Compound; System; Functional; Remark; Film energy relative to the polar orthorhombic phase (Pca2_1) film [meV per formula unit]
polar Pca2₁ phase of Hf0.5Zr0.5O2 with 3.12 cat.% Sr and compensating vacancies on 1.56% of O sites; polar-phase (111) in-plane lattice, ε∥ = -2%, this phase in its lowest-energy epitaxial orientation, single quasirandom Zr16Hf15SrO63 supercell; HSE06 on r2SCAN+rVV10 geometries; not checked against measurements; 0.0